| Crystal | Symmetry | System | Method | Result | expt. |
|---|---|---|---|---|---|
| CuAlO2 (copper aluminum oxide) | P3m1 | - | PBE | mass density 4.445 g/cc; avg. NN distance rNN 1.838 Å; a-axis length 3.077 Å; c lattice constant 5.582 Å; mean bond length between the Al site and its 4 nearest neighbours 1.829 Å | CuAlO2 (rhombohedral, R-3m): density 5.104 g/cm³ (X-ray) |
| RbBa4Sb3O | I4/mcm | - | SevenNet-0 (machine-learned potential) | atomic volume 38.4 Å3/atom | - |
| FeZn2F6 | P4_2/mnm | - | r2SCAN | largest atomic spin magnetic moment 3.710 μ_B | - |
| In6As5Sb | P3m1 | -4.5% isotropic strain within the (11-20) plane | PET-OMat-S (machine-learned potential) | strain energy Es 35.76 meV/atom; mean in-plane normal stress in the tension-positive convention -4.127 GPa | - |
| ordered MgTe0.25Se0.75 | R3m | -2% isotropic strain within the (0001) plane | RPBE | theoretical lowest direct bandgap 1.546 eV | - |
| Ir (iridium) | - | - | rSCAN | D(E) averaged from about 0.2 eV below to about 0.2 eV above EF 0.896 states/eV per atom; mean Fermi velocity ⟨vF⟩ 8.077 10⁵ m/s | - |
| TiGeSi | F222 | -1% isotropic strain within the (001) plane | PBE | D(E) averaged from about 0.2 eV below to about 0.2 eV above EF 0.372 states/eV per atom; strain energy Es 2.591 meV/atom; mean in-plane normal stress in the tension-positive convention -2.702 GPa | - |
| TiTaO4 | I-4m2 | - | PBE | heat of formation -2.86 eV per atom | - |
| ordered Hf0.4Zr0.6O2 | I4/mmm | - | r2SCAN | electron effective mass m* 0.84 m_e | - |
| In2GaAs3 | Imm2 | - | PBE+D3(BJ) | heat of formation -0.21 eV per atom | - |
| ordered Ge0.5Si0.5O2 | P2_1 | +1.5% isotropic strain within the (001) plane | GLLB-SC | theoretical band gap 7.02 eV | - |
| SbNbCl4I4 | Pmmm | - | PBE+D3(BJ) | D(E) averaged from about 0.2 eV below to about 0.2 eV above EF 0.304 states/eV per atom | - |